With r2SCAN, we obtain for the (201) surface of ZrW7 in P4/mmm a surface energy of 3.46 J/m².